Calculated properties

Ag4Mg5Tl in P4/mmm, +4.5% biaxial strain in the (001) plane / GGA-PBEsol (remark: doubtful) / energy relative to the unstrained cell 15.06 meV/atom
Lu3 Sb4 Sc1 in Pm$\bar{3}$m, +3% uniaxial strain along [111] / r2SCAN+rVV10 (remark: doubtful) / energy relative to the unstrained cell 3.781 meV/atom
alpha-cristobalite silicon(IV) oxide in P4$_1$2$_1$2, +4.5% shear strain between [001] and [100] / non-SCC DFTB (tight binding) / energy relative to the unstrained cell 5.988 meV/atom / shear stress 3.109 GPa
Co1 Si1 Ti1 in Pnma, -2.4% biaxial strain in the (001) plane, other dimensions held / SevenNet-l3i5 (machine-learned potential) / energy relative to the unstrained cell 19.43 meV/atom / mean in-plane stress, positive in tension -10.61 GPa
Si1 Sn1 in P6$_3$mc, +3% biaxial strain in the (0001) plane / r²SCAN / energy relative to the unstrained cell 22.20 meV/atom / mean in-plane stress, positive in tension 4.091 GPa
Al3 Ga5 Se7 Te1 in P3m1, -2.25% biaxial strain in the (0001) plane / PET-OMat-S+D3(BJ) (machine-learned potential) / energy relative to the unstrained cell 8.873 meV/atom / mean in-plane stress, positive in tension -2.610 GPa
Au1 Mg1 Y2 in Fm$\bar{3}$m, +2% biaxial strain in the (111) plane / PET-OMat-S (machine-learned potential) / energy relative to the unstrained cell 6.290 meV/atom / mean in-plane stress, positive in tension 2.008 GPa
half-Heusler YNiBi, -2% biaxial strain in the (001) plane / optB88-vdW / energy relative to the unstrained cell 11.90 meV/atom / mean in-plane stress, positive in tension -4.388 GPa
Pt7 Zr1 in Fm$\bar{3}$m, +1.5% uniaxial strain along [111] / GFN1-xTB (tight binding) / energy relative to the unstrained cell 0.400 meV/atom / uniaxial stress, positive in tension 0.561 GPa
paraelectric lithium metatantalate, +4.5% shear strain between [0001] and [1-100] / GGA-PBEsol / energy relative to the unstrained cell 7.514 meV/atom / shear stress 5.037 GPa
MoCo4Al5 in P4/mmm, -2% biaxial strain in the (100) plane / GGA-PBEsol / energy relative to the unstrained cell 6.950 meV/atom / mean in-plane stress, positive in tension -4.439 GPa
Ba1 La1 Mn2 S5 in P4/mmm, +1.5% biaxial strain in the (001) plane / DFT-LDA (remark: doubtful) / energy relative to the unstrained cell 5.126 meV/atom
monoclinic zirconium(IV) oxide, +2.25% shear strain between [100] and [010] / vdW-DF2 / energy relative to the unstrained cell 2.236 meV/atom / shear stress 2.336 GPa
Bi2 In5 P2 Sb1 in C2, +1.5% biaxial strain in the (001) plane, other dimensions held / SG4 / energy relative to the unstrained cell 4.499 meV/atom / mean in-plane stress, positive in tension 1.490 GPa
dicalcium stannate in Pbam, +3% biaxial strain in the (001) plane / PET-MAD-S 1.6 (machine-learned potential) / energy relative to the unstrained cell 17.75 meV/atom / mean in-plane stress, positive in tension 7.054 GPa
antiperovskite tetracobalt nitride, +0.75% biaxial strain in the (001) plane / SevenNet-l3i5 (machine-learned potential) / energy relative to the unstrained cell 0.780 meV/atom / mean in-plane stress, positive in tension 1.621 GPa
Cs1 I2 K1 O6 in Pm, +1.5% biaxial strain in the (001) plane / MACE-MPA-0+D3(BJ) (machine-learned potential) / energy relative to the unstrained cell 1.550 meV/atom / mean in-plane stress, positive in tension 0.825 GPa
Fe3Co3Pt2 in Fmmm, -1.5% biaxial strain in the (010) plane / SevenNet-l3i5 (machine-learned potential) / energy relative to the unstrained cell 5.768 meV/atom / mean in-plane stress, positive in tension -5.104 GPa
indium mononitride in P4$_2$/mnm, -1% biaxial strain in the (001) plane / AM05 / energy relative to the unstrained cell 1.840 meV/atom / mean in-plane stress, positive in tension -1.603 GPa
magnesium fluorozirconate in P4/mmm, +0.8% biaxial strain in the (001) plane / r²SCAN / energy relative to the unstrained cell 1.656 meV/atom / mean in-plane stress, positive in tension 1.950 GPa
Al2 Cd1 O6 Sn1 in P$\bar{3}$m1, -2% biaxial strain in the (0001) plane / r2SCAN+D3(BJ) / energy relative to the unstrained cell 7.329 meV/atom / mean in-plane stress, positive in tension -5.594 GPa
Ni3 Se4 Tl2 in Fmmm, +1.2% shear strain between [010] and [100] / BEEF-vdW / energy relative to the unstrained cell 0.117 meV/atom / shear stress 0.137 GPa
L12 Fe$_3$Ga, +0.75% uniaxial strain along [111] / MACE-MPA-0 (machine-learned potential) / energy relative to the unstrained cell 0.490 meV/atom / uniaxial stress, positive in tension 1.727 GPa
Cu1 O8 P2 Zn2 in P$\bar{1}$, -2.4% biaxial strain in the (100) plane / MACE-MPA-0 (machine-learned potential) / energy relative to the unstrained cell 5.442 meV/atom / mean in-plane stress, positive in tension -3.252 GPa